Computed values

formula & case & method & remark & result \\
\hline
gaseous Ru(CO)3(NCMe) & name: (acetonitrile)tricarbonylruthenium & ωB97M-V//ωB97X-D3(BJ) & - & energy change of the cation on relaxation from the neutral geometry -0.97 eV; energy change of the anion on relaxation from the neutral geometry -0.17 eV \\
gaseous GaCl3(C2H4) & name: trichloro(ethylene)gallium & ωB97M-V//ωB97X-D3(BJ) & DFT may falsely share the charge between the ion's pieces & negative of the cation's reorganisation energy from the neutral geometry (cation fragments into a loose complex) -1.24 eV \\
gaseous ZnCl(OMe) & name: chloro(methoxo)zinc & ωB97M-V//ωB97X-D3(BJ) & - & energy change of the cation on relaxation from the neutral geometry -0.31 eV \\
gaseous SiMeF2 & name: difluoro(methyl)silicon & ωB97M-V//ωB97X-D3(BJ) & - & energy change of the cation on relaxation from the neutral geometry -1.28 eV; energy change of the anion on relaxation from the neutral geometry -0.63 eV \\
gaseous Ru(CO)3(N2) & name: tricarbonyl(dinitrogen)ruthenium & ωB97M-V//ωB97X-D3(BJ) & - & energy change of the cation on relaxation from the neutral geometry -0.87 eV; energy change of the anion on relaxation from the neutral geometry -0.28 eV \\
gaseous CuEt & name: ethylcopper & ωB97M-V//ωB97X-D3(BJ) & - & energy change of the cation on relaxation from the neutral geometry -0.20 eV; energy change of the anion on relaxation from the neutral geometry -0.02 eV \\
gaseous SiMe3(OH) & name: hydroxytrimethylsilane & ωB97M-V//ωB97X-D3(BJ) & - & energy change of the cation on relaxation from the neutral geometry -0.81 eV \\
gaseous La(iPr-fmd) & name: (N,N'-diisopropylformamidinato)lanthanum & ωB97M-V//ωB97X-D3(BJ) & a ground state's spin is unsure & energy of the optimised, rearranged cation relative to the vertically ionised molecule -0.02 eV; energy change of the anion on relaxation from the neutral geometry -0.12 eV \\
gaseous TiF4(py) & name: tetrafluoro(pyridine)titanium & ωB97M-V//ωB97X-D3(BJ) & - & negative of the cation's reorganisation energy from the neutral geometry (cation fragments into a loose complex) -0.61 eV; anion relaxation energy, E(relaxed) − E(at neutral geometry), for an anion in loosely bound fragments -0.75 eV \\
gaseous Si(O)H2 & name: dihydridooxosilicon & ωB97M-V//ωB97X-D3(BJ) & the ion is at best metastable & energy change of the cation on relaxation from the neutral geometry -0.32 eV \\
gaseous IrHF & name: fluorohydridoiridium & ωB97M-V//ωB97X-D3(BJ) & a ground state's spin is unsure & energy change of the cation on relaxation from the neutral geometry -0.18 eV \\
gaseous RuCl2(CO)2 & name: dicarbonyldichlororuthenium & ωB97M-V//ωB97X-D3(BJ) & a ground state's spin is unsure & energy change of the cation on relaxation from the neutral geometry -0.30 eV \\